Simulation summary

We ran optB86b-vdW on ThSnO2F2 (No. 99) and found that its enthalpy of formation is -3.20 eV/atom.